First-principles data

| compound | space group | case | theory | remark | result |
|---|---|---|---|---|---|
| amorphous HfO2 surface bearing 6.7 OH groups per nm² | - | reaction [C2H5O]* + HfCl4 → Cl* + [C2H5O]HfCl3 at a full inhibitor layer of ethanol (bound by EtOH + OH* → C2H5O* + H2O; 5.9 per nm²), less one molecule per cell,, 1.19 nm² surface unit cell, gas-phase pressure of 10 Pa | transition-state theory on HSE06-D3(BJ)//r2SCAN+rVV10 | not checked against measurements; in the adsorbed product the ligand only bridges to the surface; one patch of a glass that a learned potential made; the separated products may be too high; with estimated vibrations | Ea for desorption of the gaseous product (Arrhenius, 250 °C) 1.28 eV; log10(k_des/s⁻¹) of the gaseous product at 250 °C 7.6 |
| surface dissociation step NH2NH* + * → NH2N* + H* on N/Ti-terminated TiN(100) | - | - | optB88-vdW//rev-vdW-DF2 | not checked against measurements | ΔrE for separately adsorbed species 1.07 eV |
| θ-Al2O3 | C2/m | hydrogen interstitial, ground-state structure at each charge state q | DD-r2SCAN | not checked against measurements | lowest principal value of the defect elastic dipole, q = +1, Fermi energy at the valence-band maximum (expansion positive) -1.1 eV; middle eigenvalue of the elastic dipole tensor, charge state +1, EF at the valence band maximum (positive for lattice expansion) 3.7 eV; highest principal component of the elastic dipole tensor, P_max (charge state +1, Fermi level at the valence band maximum, positive for expansion of the host) 6.5 eV |
| one Re atom on a suspended graphene membrane with a four-atom pore made by removing one C and the three atoms bonded to it | - | - | r2SCAN+rVV10 | not checked against measurements; the atom falls into the opening, which then holds it; leaving the opening costs more | activation energy for penetration of the sheet from the site where it lands 0.00 eV |
| (101) face of alpha-cristobalite SiO2 carrying 4.9 hydroxyls per square nanometre as single silanols | - | O atom (in C6H20HfLaN3O2; bonded to 2 H and La; donating an H bond to O) of the adsorbed product of the step La-O-H* + Hf(NMe2)4 → La-O-Hf(NMe2)3* + HNMe2 (earlier: LaCp3 binds at O-H and loses Cp as CpH, then H2O replaces the grafted group's Cp with OH, releasing CpH (twice)), surface concentration Γ = 0.61 nm⁻² | HSE06 ΔSCF on r2SCAN+rVV10 geometries | its lab check passed, but had no case like this; the product may have lower forms; less sure, as electrons probably drifted into a level that the hole pulls down | O 1s binding energy (referenced to the vacuum level of the adsorbate-free surface, calibrated to one measured line) 539.57 eV; O 1s CLS relative to the substrate component 1.62 eV |
| the reaction Ir(Cp)* + O* → Ir(cyclo[CCHCHCHCH])* + OH* on Ir(111) | - | - | optB88-vdW//rev-vdW-DF2 | the same calculation in rev-vdW-DF2 missed its lab check | barrier height from the separately adsorbed reactants 1.97 eV |
| 2H-WS2:As (P63/mmc, [As] = 5.7×10²⁰ cm⁻³, 1.56% of S sites) | - | bulk layered structure, periodically repeated neutral impurities, r2SCAN+rVV10 lattice of the pure host, spin-orbit coupling not included | HSE06 on r2SCAN+rVV10 geometries | not checked against measurements | energy of the conduction valley at 0.25 of the way from K to H relative to the band edge (undoped host) 0.119 eV; change on doping in the energy of the conduction valley at 0.25 of the way from K to H relative to the band edge 0.013 eV |
| a-In-Zn-O (cation ratio In:Zn = 1:1) | - | O atom (bonded to 3 In and 1 Zn; 3.79 Å from the defect) at an O vacancy (charge 0; the missing O was bonded to 1 In and 3 Zn; nearest metals Zn at 1.4 Å, Zn at 1.8 Å, Zn at 1.9 Å, In at 2.3 Å and Zn at 3.0 Å) | r2SCAN meta-GGA | such values missed their lab check; a learned potential made the glass | C_Q (e²qQ/h) of ¹⁷O 1.72 MHz; quadrupolar asymmetry parameter ηQ 0.80 |